Calculated properties

monoclinic ordered Mg0.5Zn0.5SiN2 in #7, neutral Vac_Mg defect, supercell of 32 atoms by DFT-LDA → total spin magnetic moment of the cell 1.969 μB, maximum local spin moment 0.384 μB